Calculated properties

| formula | symmetry | system | functional | remark | result |
|---|---|---|---|---|---|
| cadmium carbodiimide | R-3m | -0.8% biaxial strain in the (0001) plane | PBEsol | doubtful | harmonic mean of the directional hole effective masses 0.812 m₀ |
| La2YAlO6 | R-3 | - | r²SCAN | - | theoretical band gap 4.84 eV |
| Ca4SbSe2Cl | I4/mmm | - | MACE-MPA-0 (machine-learned potential) | - | B_0 39 GPa |
| Sc2Te | P63mc | - | SevenNet-l3i5 (machine-learned potential) | - | modulus of rigidity (Hill average) 22.88 GPa; E_VRH 58.85 GPa; C11 67.56 GPa; C12 28.59 GPa; C13 37.10 GPa; C33 74.78 GPa |
| RuRhCo2Al4 | I4/mmm | -1.5% biaxial strain in the (001) plane | r²SCAN | - | (001) out-of-plane strain 1.036 % |
| Rh2Au | P-3m1 | - | MGGAC | - | mean density of states in a window of roughly ±0.2 eV centred on E_F 1.189 states/eV per atom; mean Fermi speed 3.811 10⁵ m/s |
| Hf3Ta3GeSi2 | P-62m | - | r²SCAN | - | ΔE_f -0.57 eV atom⁻¹ |
| Ag7Cu | R-3m | -3% biaxial strain in the (0001) plane, other dimensions held | PBEsol | doubtful | ΔE vs. the undeformed cell 28.80 meV per atom |
| niobia | Pnma | - | r²SCAN | - | median of the optical transition energies 7.468 eV |
| carbon dioxide phase III | - | - | PBEsol+D3 | - | theoretical smallest direct gap 7.134 eV |
| Zn5Te2SSe2 | P1 | P1 order with 67% unlike pairs | AK13 | - | theoretical band gap 2.52 eV |
| cubic barium silicide | - | +2.4% biaxial strain in the (001) plane, other dimensions held | r²SCAN | - | ΔE vs. the undeformed cell 11.10 meV per atom; mean in-plane stress σ_∥ (positive = tensile) 2.835 GPa |